First-principles data

crystal & case & theory & remark & transition level below conduction band (0/-2) [eV] \\
\hline
interstitial O in amorphous InGaZnO4 (cooled at 270 K/ps) & at a site where it rests at charge 0 as a peroxide ion, with O bonded to Zn at 2.02 Å, Ga at 2.06 Å, and O bonded to Ga at 1.98 Å, Zn at 2.03 Å & HSE06 (relaxed in HSE06) & a learned potential made the glass; not checked against measurements, and a related check on crystals missed; the RPA puts such levels lower in energy; one site in one model; includes a lasting rearrangement of the glass & 1.25 \\